Simulation summary

ZrTi3N4 (space group Cmmm) / rSCAN / electronic DOS in a window of about ±0.4 eV centered on the Fermi energy: 0.413 states/eV per atom